Simulation summary

* orthorhombic InGaAsP [Pmm2]: DFT-r2SCAN crystal density 4.99 g/cm3, formation energy ΔE<sub>cp</sub> relative to the most competing phases 54 meV atom⁻¹, cohesive energy 3.27 eV/atom
* alpha-Al2O3 [R-3c], temperature: 300, grain: 20: Boltzmann equation in PET-MAD, on a structure that the potential relaxed and DFT didn't direction-averaged κ<sub>L</sub> for 20 nm grains at 300 K from the phonon BTE with an MLIP 12.04 W m-1 K-1
* tetragonal Be<sub>4</sub>ZnSiC<sub>4</sub> (110) [P-4m2]: DFT-r2SCAN surface energy σ 0.98 J/m2
* orthorhombic Y<sub>7</sub>In<sub>3</sub>N<sub>2</sub> [Cmmm]: r2SCAN, from the optical spectrum conduction-electron plasma energy 2.12 eV
* Li2ZnS2 [P3m1]: DFT-r2SCAN low-frequency dielectric constant 12.0
* orthorhombic HgAsP [Pna2<sub>1</sub>], temperature: 300: DFT-r2SCAN r2SCAN BTE lattice thermal conductivity along c at 300 K 1.36 W m-1 K-1
* tetragonal CdSiN<sub>2</sub> [I-42d]: r2SCAN+rVV10 bulk modulus B<sub>0</sub> 196 GPa
* orthorhombic MnCoSn [Cmcm]: DFT-r2SCAN calculated electronic band gap 0.00 eV
* rhombohedral TmBN<sub>2</sub> [R-3m]: DFT-r2SCAN crystal density 6.44 g/cm3, formation energy ΔE<sub>cp</sub> relative to the most competing phases 96 meV atom⁻¹
* pyrite-type CdS<sub>2</sub>, temperature: 300: Boltzmann equation in PET-MAD, on a structure that the potential relaxed and DFT didn't MLIP-BTE ⟨κ<sub>lat</sub>⟩ at 300 K 2.97 W m-1 K-1, MLIP-BTE lattice thermal conductivity κ<sub>L</sub> in the best-conducting direction at 300 K 2.97 W m-1 K-1, lowest directional lattice thermal conductivity at 300 K from the Boltzmann transport equation with a machine-learning interatomic potential 2.97 W m-1 K-1, lattice thermal conductivity anisotropy ratio κ<sub>max</sub>/κ<sub>min</sub> at 300 K (BTE, machine-learned potential) 1.00, orientation-averaged phonon thermal conductivity at 300 K excluding phonon-isotope scattering (BTE with MLIP force constants) 3.00 W m-1 K-1, MLIP-BTE average phonon linewidth normalized by frequency at 300 K 3.74 %
* Ni3Sc12N12H2 [P21/m]: DFT-r2SCAN bulk modulus B<sub>0</sub> 207 GPa
* oP10-chromium tetraboride: DFT-r2SCAN shear elastic modulus 281 GPa, elastic modulus 632 GPa
* rhombohedral In<sub>3</sub>Te<sub>4</sub> [R-3m], spin-orbit: if heavy: Eliashberg theory (on r2SCAN's linear response, with PBEsol's spin-orbit correction) isotropic Eliashberg T<sub>c</sub> 0.9 K, T<sub>c</sub> (anisotropic Eliashberg, r2SCAN, any SOC correction included) 0.9 K, electron-phonon coupling constant λ 0.62, ω<sub>log</sub> (r2SCAN, with any SOC correction) 4.9 meV, Sommerfeld coefficient γ (r2SCAN, SOC-corrected where applicable) 4.98 mJ/(mol K²), London magnetic penetration depth of the defect-free crystal (r2SCAN plus any SOC correction) 82 nm [experiment: superconducting temperature = 1.25 K]
* rhombohedral LiBiS<sub>2</sub> [R-3m], wavelength: 248: HSE06 with independent particles, at long wavelengths HSE06 independent-particle refractive index in the long-wavelength limit 2.97, HSE06 independent-particle birefringence in the long-wavelength limit 0.116
* Ag4Ni2TeO7 [C2]: r2SCAN+U formation enthalpy -0.76 eV/atom
* monoclinic GeOsS [P2<sub>1</sub>/c], temperature: 300, grain: 20: Boltzmann equation in PET-MAD, on a structure that the potential relaxed and DFT didn't direction-averaged κ<sub>L</sub> for 20 nm grains at 300 K from the phonon BTE with an MLIP 4.15 W m-1 K-1
* tetragonal Na<sub>5</sub>(CN<sub>2</sub>)<sub>2</sub>(N<sub>3</sub>) [I4/mmm], (001) face: DFT-r2SCAN surface energy σ 0.55 J/m2
* tetragonal Ba<sub>2</sub>GeP<sub>4</sub> [I-42d], temperature: 600, bands: hse06, carriers: electrons, doping: 19: strained cells' levels (r2SCAN, without spin-orbit coupling) electron DP constant 2.7 eV
* Te4S [P3221], (11-21) surface: r2SCAN+rVV10 surface energy σ 0.29 J/m2
* rhombohedral FrPbAt<sub>3</sub> (01-15) [R-3c]: r2SCAN+rVV10 surface energy σ 0.22 J/m2
* orthorhombic Cs<sub>2</sub>CdGeO<sub>4</sub> [Pca2<sub>1</sub>]: r2SCAN+rVV10 formation enthalpy -1.79 eV/atom
* tetragonal Tb<sub>2</sub>Au<sub>2</sub>In [P4/mbm]: DFT-r2SCAN (remark: 4f levels left out) calculated electronic band gap 0.00 eV
* Zr2Nb2C3O [R-3m]: isotropic Eliashberg theory in r2SCAN isotropic Eliashberg T<sub>c</sub> 9.9 K
* cubic Ru<sub>2</sub>TaIn [Fm-3m], temperature: 300, grain: 20: Boltzmann equation in r2SCAN+rVV10 mean relative spectral width of the phonon modes at 300 K from Boltzmann transport theory at the r²SCAN level 0.40 %, r2SCAN BTE coherent share of κ<sub>lat</sub> at 300 K 1.00 %